Simulation summary

At the HSE06 level, substitutional Ge adjacent to a H interstitial defect in diamond cubic Si (charge 0, spin 1/2, about C3v symmetry, nucleus: Si with 4 Si at 2.34 to 2.36 Å, 8.15 Å from the atom with the most spin, mean of 3 alike) (remark: this charge is never the stable one; probably depends on the cell's size; the isotropic part lacks core polarization) shows an A_iso(²⁹Si) of -23.8 MHz and a ²⁹Si anisotropic hyperfine parameter b (with A∥ = a + 2b) of -0.72 MHz. At the r²SCAN+rVV10//rev-vdW-DF2 level, the reaction Mo(CH2CHCH2)Cp(CO)2* → Mo(cyclo[CCHCHCHCH])(CH2CHCH2)(CO)2* + H* on Mo(111) (remark: this method puts whole depositions too far uphill) shows a ΔE_rxn (species adsorbed separately) of -1.12 eV. At the r²SCAN level, an O vacancy holding two H in amorphous In-Ga oxide (In:Ga = 2:1) (remark: a learned potential made the glass; not checked against measurements; only 4 of 8 sites gave a value; in r2SCAN it would probably ionise first at some sites) shows a standard deviation across sites of the minimum single-step activation energy for 2 M–H → M–H + OH (M = metal, q = 0) of 0.30 eV. At the transition-state theory on rev-vdW-DF2//r²SCAN+rVV10 level, the reaction Ge-H* + Hf(NMe2)4 → Ge-Hf(NMe2)3* + HNMe2 (ligand exchange on a hydrogen-ended surface) on Ge(111) whose outermost Ge atoms each hold one H (in-plane supercell area 1.25 nm²) (remark: not checked against measurements) shows a common logarithm of the rate constant in s⁻¹ for the adsorbed reactant to cross the barrier at 100 °C of 8.5, a common logarithm of the rate constant in s⁻¹ for the adsorbed reactant to cross the barrier at 200 °C of 9.3, a common logarithm of the rate constant in s⁻¹ for the adsorbed reactant to cross the barrier at 300 °C of 9.8 and a common logarithm of the rate constant in s⁻¹ for the adsorbed reactant to cross the barrier at 400 °C of 10.1. At the HSE06 band edges on the r²SCAN+rVV10 line-up level, a wurtzite GaN(0001) capacitor with short-circuited Au(111) electrodes (ferroelectric: 8 cation layers, single domain, electrodes: FCC Au strained to the ferroelectric, interfaces: abrupt) (remark: this method missed its lab check; in GaN, electron barriers came out too high and hole barriers too low) shows an n-type SBH (polarization away from the interface) of 2.14 eV, an electron barrier Φe at the interface with positive bound polarization charge of 1.33 eV, a p-type Schottky barrier with polarisation pointing away from the interface of 1.14 eV and a Φp (P pointing toward the interface) of 1.96 eV. At the LDA on r²SCAN+rVV10 geometries level, substitutional Al on the Hf site with a paired O vacancy at the 180° domain boundary on the (100) plane in polar Pca2₁ HfO2 (with the tetragonal pattern reversed and the polar layers in register, charge +1, defect at (0, 0, 0) and (0.25, -0.25, -0.25) of the non-polar parent's cell, 3-fold O site, one defect per 51 Å² of wall, wall moving with oxygen crossing the cation plane) (remark: not checked against measurements) shows an energy barrier for moving the defect-free domain wall over the same wall area of 0.124 eV. At the r²SCAN-D4//ωB97X-D3(BJ) level, the gas-phase dissociative electron attachment e⁻ + InMe(dmae) → In(dmae) + CH3⁻ (dmae: 2-dimethylaminoethoxo) (remark: not checked against measurements) shows a minimum energy thermochemically required for the reaction at 0 K of 0.86 eV. At the r²SCAN on r²SCAN+rVV10 geometries level, reacted HBr (split into Br (on Ir) and H (on O)) on (2×2)-O_fcc/Ir(111) at θ_O = 0.25 (adsorption density 0.98 nm⁻²) (remark: other products may be lower) shows a surface work function in the presence of the adsorbate of 5.46 eV. At the B3LYP-D4/C-PCM level, the second transition state in the aqueous cleavage of the Si-H bond of Si(GeH3)2F-H (a cluster model of SiGe) by water (3 further explicit waters, in pure water, associative path; at this point: Si-H breaks and H transfer) shows a distance between the central Si and the leaving H of 1.764 Å and a magnitude of the imaginary wavenumber of 989 1/cm. At the ωB97X-D3(BJ) level, gaseous Sc(NH2)⁺ (doublet, cation of: amidoscandium) shows a Sc–N separation of 1.922 Å. According to LAK on r²SCAN geometries, an O atom (bonded to 3 Ga and 1 Zn; 2.54 Å from the defect) at interstitial H (charge +1; as a hydroxyl; nearest metals Ga at 2.4 Å, In at 2.6 Å, Ga at 2.8 Å, Ga at 2.9 Å and Zn at 3.0 Å) in amorphous InGaZnO4 (remark: such values missed their lab check; a learned potential made the glass; includes a lasting rearrangement of the glass) has a ¹⁷O quadrupolar coupling constant C_Q of -1.73 MHz. According to HSE06 on r²SCAN geometries, a Zn atom (neighbours O at 1.90, 1.91 and 1.98 Å; nearest metal Zn at 2.86 Å; 2.0 Å from the defect) at an O vacancy (charge +1; the missing O was bonded to 4 Zn; nearest metals Zn at 1.8 Å, Zn at 1.9 Å, Zn at 2.0 Å, Zn at 2.3 Å and Ga at 3.5 Å) in a-InGaZnO (In:Ga:Zn = 1:1:4) (remark: not checked against measurements; a learned potential made the glass; the isotropic part lacks core polarization; this form is never the stable one in HSE06) has a zinc-67 isotropic hyperfine constant of 33.1 MHz, a smallest-magnitude principal component of the zinc-67 hyperfine interaction of 26.3 MHz, an intermediate-magnitude principal value of the ⁶⁷Zn hyperfine tensor of 27.7 MHz and a largest-magnitude principal value of the ⁶⁷Zn hyperfine tensor of 45.5 MHz. At the PBE0-D3(BJ)//ωB97X-D3(BJ) level, the gas-phase ion-pair formation e⁻ + ZrF2(OH)2 → ZrF(OH)2⁺ + F⁻ + e⁻ (remark: not checked against measurements) shows a minimum energy thermochemically required for the reaction at 0 K of 10.14 eV. At the transition-state theory on ωB97M-V//r²SCAN+rVV10 level, the reaction BH2* + H* → BH* + H2(g) (elimination from an adsorbed fragment; the group's H leaves with the other site's H) at the two atoms of one dimer (Ge-BH2 and Ge-H) on otherwise H-passivated Si(001)-2×1 surface (in-plane supercell area 2.36 nm²) (remark: not checked against measurements; other bonds change too; the surface rearranged as it relaxed) shows a log10 of the rate coefficient in s⁻¹ for crossing the barrier from the path's starting point at 400 °C of 1.6, a log10 of the rate coefficient in s⁻¹ for crossing the barrier from the path's starting point at 600 °C of 4.7, a log10 of the rate coefficient in s⁻¹ for crossing the barrier from the path's starting point at 800 °C of 6.6 and a log10 of the rate coefficient in s⁻¹ for crossing the barrier from the path's starting point at 1000 °C of 7.9. At the HSE06 on r²SCAN geometries level, an H atom (of a hydroxyl; nearest O at 0.985 and 1.72 Å; its O has Zn at 2.04 Å (which has 5 O), In at 2.13 Å (6 O), In at 2.47 Å (4 O)) at interstitial H (charge -1; as a hydroxyl; nearest metals Zn at 2.4 Å, In at 2.5 Å, In at 2.6 Å, In at 2.9 Å and In at 3.1 Å) in a-InGaZnO (In:Ga:Zn = 5:1:3) (remark: such values missed their lab check, which had only other elements; a learned potential made the glass; it may ionize in a larger cell; metals trap two of the electrons, and in HSE06 such forms are almost never as stable as charge +1; includes a lasting rearrangement of the glass) shows a nuclear quadrupole coupling constant C_Q of ²H of 0.236 MHz and a η (EFG) of 0.07. At the HSE06 level, an O vacancy near the interface of Al2O3 on GaN(0001) (4.8 Å into the amorphous Al2O3 from interface 1, the Ga face, (0001), of GaN against Al2O3, at a site bonded to 3 Al, Fermi level at the VBM of GaN, against O2 molecules) (remark: one site in one model; not converged with the cell's size; not checked against measurements) shows a defect formation energy in charge state +1 of 4.52 eV. At the r²SCAN ΔSCF on r²SCAN+rVV10 geometries level, a C atom (in a molecule with no bond to the surface; bonded to 3 H and C; 3.2 Å above the adsorbate-free surface's top heavy atom; one of 2 alike) of intact adsorbed GaEt3 on a-SiO2 (4.1 OH/nm²) (adsorption density 0.69 nm⁻²) (remark: not checked against measurements; one small patch, and a learned potential made the glass; the surface is metastable, as it has a lower form) shows a C 1s chemical shift ΔEb against C with 3 H and one C as neighbours in triethylgallium vapour of -1.04 eV, an initial-state part of the C 1s shift (relative to C bonded to 3 H and C in gaseous GaEt3) of -0.51 eV and a final-state (screening) part of the C 1s shift (relative to C bonded to 3 H and C in gaseous GaEt3) of -0.53 eV. According to ωB97M-V//PBE0-D3(BJ), gaseous Rh(iPr-amd)(C2H4)2 (iPr-amd: N,N'-diisopropylacetamidinato) has a ground-state multiplicity of 1. According to B2GP-PLYP-D3(BJ)//ωB97X-D3(BJ), gaseous AcOMe (name: methyl acetate) has a vertical ionization potential of 10.54 eV and an adiabatic ionization energy of 10.13 eV. At the r²SCAN+rVV10 level, SF4/a-Al2O3 with 7.2 surface OH groups per nm² (non-dissociative adsorption, θ = 0.90 nm⁻²) (remark: partly dissociated, with a bond stretched by over 18%; one small patch, and a learned potential made the glass; the surface is metastable, as it has a lower form; at best metastable, as a reacted form is lower in r2SCAN+rVV10) shows a shortest adsorbate–surface F–Al distance of 1.83 Å and a largest-magnitude change in S-F bond length on adsorption (signed) of 0.444 Å. According to HISS, the nitrogen-on-oxygen substitutional defect in amorphous indium-gallium-zinc oxide (In:Ga:Zn molar ratio of 2:2:1) (where the host O had one 1.79 Å bond to Ga and two bonds to In of 2.10 and 2.12 Å) (remark: a learned potential made the glass; not checked against measurements, and a related check on crystals missed; one site in one model) has a (−/+) transition level below the conduction band of 1.59 eV and a (−/+) transition level above the valence band of 2.06 eV. At the PBEsol level, Hf0.5Zr0.5O2:Lu (Pca2₁, 6.25% cation-site substitution, 1.56% of O sites vacant for charge balance) ((111)-oriented film, ε = +2% (biaxial), one Hf15Zr15Lu2O63 special quasirandom structure, monodomain, x1 along the long cell axis, x3 along P referenced to fluorite) (remark: not checked against measurements) shows an elastic tensor component C44 of 73 GPa, an elastic tensor component C55 of 57 GPa and an elastic tensor component C66 of 95 GPa. At the rev-vdW-DF2 level, TiI4(ads) → TiI3(ads) + I(ads) on Al-terminated Al3Ti(110) (remark: this method puts whole depositions too far uphill) shows a ΔE_rxn (species adsorbed separately) of -0.10 eV. According to HSE06, an Al atom (bonded to 5 O at 1.79 to 1.93 Å; 5.3 Å into the amorphous Al2O3 from the interface) in a stack of amorphous Al2O3 on amorphous InGaZnO4 (remark: one small model of the interface) has a ground-state Al partial charge from intrinsic atomic orbitals of 1.31 e.